Ru3WTi2Si3 [Amm2] was studied in LDA, where its near-Fermi-level density of states (DOS, window half-width ≈ 0.2 eV) equals 0.705 states/eV per atom.

Within PBEsol, AlMn3Ta2 [Cmmm] (-2.4% (001) biaxial strain) is found to have a near-Fermi-level density of states (DOS, window half-width ≈ 0.2 eV) of 0.751 states/eV per atom, a spin polarisation near the Fermi level of -66.08 %, a largest local spin magnetic moment μ_spin of 0.722 Bohr magnetons and a mean in-plane normal stress in the tension-positive convention of -10.29 GPa.

PtV3B4 [Pmmm] (+3% (001) biaxial strain) was studied in LDA, where its near-Fermi-level density of states (DOS, window half-width ≈ 0.2 eV) equals 0.764 states/eV per atom.

Within r2SCAN, GaPdSc [P-6m2] is found to have a near-Fermi-level density of states (DOS, window half-width ≈ 0.2 eV) of 0.550 states/eV per atom, an average v_F of 4.654 10⁵ m/s, a polycrystalline shear modulus in the Voigt-Reuss-Hill approximation of 41.14 GPa, a Young's modulus (Voigt–Reuss–Hill average) of 109.8 GPa, an energy relative to the Pnma phase of 49.40 meV per atom and a polycrystalline Poisson's ratio ν (Hill average) of 0.334.